First-principles data

Crystal  Space group  System  Method  Remark  Result
Ag-doped tetragonal (P42/nmc) Hf0.5Zr0.5O2 with Ag on 6.25% of cation sites and compensating vacancies on 4.69% of O sites  -  stress-free, one quasi-random Hf15Zr15Ag2O61 cell  r2SCAN+rVV10  the tetragonal cell is distorted, and is tetragonal only on average  crystallographic density 8.104 g/cm^3; effective polar phonon wavenumber 262 cm⁻¹
solid Sc(C12H22NO2)3 (C12H22NO2 has SMILES CCC(C=C([O-])C(C)(C)C)=NCCOC)  -  molecular crystal, space group P21/c, 4 formula units per primitive cell, hypothetical packing copied from the Er analogue  rev-vdW-DF2  -  dens. 1.179 g/cm^3; lattice constant along the unique axis 9.661 Å
nickel silicide (NiSi)  Pnma  Mo randomly substituted for Ni, 3.1 per 100 lattice sites, or 6% of the Ni sites  GGA-PBEsol  a cell changed shape, which a film might not allow  volumetric mass density 6.14 g/cm^3; volumetric strain with respect to the ideal crystal with an equal number of sites (error bar of at least 0.5 percentage points) 1.8 %
solid Zr(C15H28N3)(NMe2)3 (C15H28N3 has SMILES CN(C)C(=NC1CCCCC1)[N-]C1CCCCC1)  -  molecular crystal, space group P21/c, 4 formula units per primitive cell, hypothetical packing copied from the Ti analogue  rev-vdW-DF2  -  dens. 1.260 g/cm^3; lattice constant along the unique axis 11.127 Å
solid Ga2(tBu)4(CH5N2)2 (CH5N2 has SMILES C[N-]N)  -  molecular crystal, space group P21/c, 2 formula units per primitive cell, hypothetical packing copied from the Al analogue, an ordered model of a disordered crystal  rev-vdW-DF2  -  dens. 1.290 g/cm^3; lattice constant along the unique axis 11.961 Å; lowest optical phonon frequency at Γ 25 cm⁻¹
wurtzite ZnO with 25% Co on the cation sublattice  -  stress-free, one quasi-random Zn36Co12O48 cell  r2SCAN+rVV10  an electronic state is unsure  crystallographic density 5.659 g/cm^3
titanium silicide (TiSi)  Pnma  anti-site disordering, long-range order parameter 0.90, where 1 is ordered and 0 random, begun with parallel moments  GGA-PBEsol  relaxed without spin  volumetric mass density 4.29 g/cm^3; volumetric strain with respect to the ideal crystal with an equal number of sites (error bar of at least 0.5 percentage points) 1.3 %
titanium silicide (TiSi2)  Fddd  W randomly substituted for Ti, 11.9 per 100 lattice sites, or 36% of the Ti sites  GGA-PBEsol  -  volumetric mass density 6.23 g/cm^3; volumetric strain with respect to the ideal crystal with an equal number of sites (error bar of at least 0.5 percentage points) -1.6 %